Calculated properties

When YMg3Rh [P21/m] is calculated with r²SCAN, the real permittivity ε′ at 633 nm is -8.6 and the Im(ε) at 633 nm is 15.
We ran r2SCAN+rVV10 on IrBi2 [P21/c] and found that its L* is 78, its colour parameter a* is 0.00, its CIE 1976 b* coordinate is -2 and its colour coordinate C* (CIELAB) is 2.